Computed values

With DFT (PBE), we obtain for TiCu in R-3m (remark: doubtful: it includes the strain energy of another functional's geometry) a structural energy difference relative to the P-6m2 form of 2.89 meV per atom.

Calculations on PtAu in Pm-3m, no. 221 with PET-MAD-S 1.6 (machine-learned potential) yield a structural energy difference relative to the P-6m2 form of 58.05 meV per atom.

Calculations on BeAl in R-3m, no. 166 with MACE-MPA-0 (machine-learned potential) yield a structural energy difference relative to the P-6m2 form of -14.12 meV per atom.

With DFT-LDA, we obtain for monoclinic InSe in C2/m (remark: doubtful: it includes the strain energy of another functional's geometry) a structural energy difference relative to the P-6m2 form of 2.76 meV per atom.

With SCAN, we obtain for γ-titanium monoaluminide in P4/mmm, no. 123 (remark: doubtful: it includes the strain energy of another functional's geometry) a structural energy difference relative to the P-6m2 form of -158.5 meV per atom.

With GFN1-xTB (tight binding), we obtain for BN in Fmm2 a structural energy difference relative to the P-6m2 form of 0.12 meV per atom.

Calculations on ordered Sr₀.₅Ca₀.₅O in P4/mmm, no. 123 with rigid-ion Morse (force field) yield a structural energy difference relative to the P-6m2 form of -74.48 meV per atom.

With DFT (PBE), we obtain for ordered Sc₀.₅Al₀.₅N in I-42d, no. 122 (remark: doubtful: it includes the strain energy of another functional's geometry) a structural energy difference relative to the P-6m2 form of -37.39 meV per atom.